Computed values

When an O atom (bonded to 2 In and 3 Zn; 2.71 Å from the defect) at an O vacancy holding one H (charge +1; as H on metal; the missing O was bonded to 1 In and 2 Zn; nearest metals Zn at 1.9 Å, Zn at 2.0 Å, In at 2.3 Å, Zn at 2.8 Å and Zn at 3.1 Å) in amorphous In-Ga-Zn-O (In:Ga:Zn = 5:1:6) is calculated with r2SCAN (remark: such values missed their lab check; a learned potential made the glass; includes a lasting rearrangement of the glass), the quadrupole coupling C_Q of ¹⁷O is 1.79 MHz and the field-gradient asymmetry η is 0.65.